Computed values

formula	symmetry	system	theory	calculated band gap [eV]
Cd3ZnS3Te	#156	+2% uniaxial strain along [11-20], other dimensions held	HSE06 hybrid DFT	0.59